The close-packed step with a square microfacet (A-step) on the Ti termination of the (111) surface of cubic TiN in #225 (vicinal (223), terrace width = 12.0 Å, step height = 1 layer, unreconstructed, minimum-energy edge termination (PBEsol, midpoint μ), CN_min = 3 (N), N excess vs bulk + terraces = 1.3 atoms/period) was studied in LDA on rescaled PBEsol geometries (remark: the same calculation in r2SCAN+rVV10 missed its lab check; the unreconstructed terrace may be unstable against steps), where its step formation energy per period (chemical potentials midway between the pure elements' limits) equals -647 meV, its step formation energy per length (chemical potentials midway between the pure elements' limits) equals -218.8 meV/Å, its step formation energy per period (Ti-rich, at pure Ti's chemical potential) equals 2257 meV and its step formation energy per period (N-rich, at pure N's chemical potential) equals -3551 meV.